crystal, space group, case, theory, calculated minimum direct energy gap [eV], experimental value
CsKF2, P4/mmm, "(110) surface, 11.4 Å film", PBEsol+D3(BJ), 4.545, -
NaCl-type SrO, -, "(001) surface plane, 10.3 Å film", HSE06@PBE, 3.792, "bulk SrO (NaCl type, Fm-3m): smallest direct gap 5.79 eV (single crystal, 2 K, direct gap at X point)"
zinc-blende SiC, -, -, HSE06@PBE, 5.770, "smallest direct gap 5.8 eV (3C, X5v-X1c critical point transition, assigned with band calculation, reflectivity)"
monoclinic Ag2CO3, -, "(001) surface plane, 5.0 Å film", PBE, 1.828, -